{"formula": "bilayer 3R-MoSe2 with stacking sequence AbA-BcB from bottom to top", "case": "at -1% biaxial strain, sites lettered from the bottom, anions in capitals", "xc": "r2SCAN+rVV10", "remark": "not checked against measurements", "electron transfer from the lower layer to the upper [×10¹² cm⁻²]": 1.35}